First-principles data

crystal  space group  measured  method  elastic constant C33 [GPa]  elastic constant C44 [GPa]  elastic constant C66 [GPa]
tantalum metal  Im-3m, no. 229  C44 = 82.5 GPa (single crystal)  optB86b-vdW  277  72.6  72.6